| compound | space group | theory | remark | energy of mixing from CsAuSe3 and CsAuTe3 in the C2/c structure [meV/atom] |
|---|---|---|---|---|
| Cs₂Au₂TeSe₅ | C2, no. 5 | vdW-DF-cx | doubtful: it includes the strain energy of another functional's geometry | -3.47 |